Computed values

crystal, space group, method, magnetic moment per atom [μB/atom]
La4PdN2, Cmcm, r2SCAN meta-GGA, 0.00
Sr₂CuSi, "Amm2, no. 38", r2SCAN meta-GGA, 0.00
Ba6IrSe2I3, C2/m, r2SCAN+rVV10, 0.00
NaBaH, "P4/nmm, no. 129", r2SCAN+rVV10, 0.00
Cr₂MnAl, "F-43m, no. 216", r2SCAN meta-GGA, 0.97
La₂RuSi₂, "C2/m, no. 12", r2SCAN meta-GGA, 0.00
La₆ReI₁₀, "P-1, no. 2", r2SCAN+rVV10, 0.00
TlFe2AuCl8, P-1, r2SCAN+U+rVV10, 0.00